{"formula": "tetragonal Mg2Pb2SnSe5", "sg": "I4/mmm", "xc": "DFT-r2SCAN", "volume [Å³/atom]": 26.0}
{"formula": "orthorhombic SrPbCuO2F2", "sg": "Cmcm", "xc": "r²SCAN-L", "remark": "doubtful: it includes the strain energy of another functional's geometry", "energy of formation [eV/atom]": -2.19}
{"formula": "orthorhombic PtSeO4", "sg": "Cmcm", "case": "at 5 GPa", "xc": "DFT-HSE06", "calculated band gap [eV]": 1.83}
{"formula": "tetragonal ordered Cd0.4Zn0.6Te", "sg": "I-4m2", "xc": "PET-OMat-S (machine-learned potential)", "elastic constant C44 [GPa]": 24.88, "Poisson's ratio (Hill average)": 0.300, "longitudinal speed of sound in a polycrystal [km/s]": 3.403, "transverse speed of sound in a polycrystal [km/s]": 1.820, "elastic Debye temperature [K]": 190.3}
{"formula": "trigonal HfV8Mo2W", "sg": "P3m1", "case": "at 2.5 GPa", "xc": "DFT-PBEsol", "calculated band gap [eV]": 0.00}
{"formula": "CsMg4SbAs2", "sg": "P4/mmm", "case": "+2% biaxial strain in the (100) plane", "xc": "DFT-r2SCAN", "volume [Å³/atom]": 29.9}
{"formula": "monoclinic Sn3Si2GeN8", "sg": "Cm", "case": "at 10 GPa", "xc": "evGW0@PBEsol", "calculated band gap [eV]": 2.41}
{"formula": "rhombohedral NiMn2TiO6", "sg": "R3", "xc": "PET-OMat-S (machine-learned potential)", "volume [Å³/atom]": 10.6}